Calculated properties

When Mg on Hf's site in monoclinic HfO2 in P21/c (net spin 0 μB at charge 0 and 1 μB at charge -1) is calculated with DD-r²SCAN (remark: one charge is never the lowest (negative U); the carrier changes its orbital on the way; one vibration describes it poorly; from an extrapolated curve; such barriers missed their lab check, and real ones can be far lower), the Marcus capture barrier (electron capture at charge 0) is 0.09 eV.
When interstitial Ir in diamond cubic Si in Fd-3m (net spin 0 μB at charge +1 and 1 μB at charge 0) is calculated with DFT-HSE06 (remark: the spin is unsure; such barriers missed their lab check, and real ones can be far lower), the Marcus capture barrier (electron capture at charge +1) is 1.16 eV and the Marcus capture barrier (hole capture at charge 0) is 0.08 eV.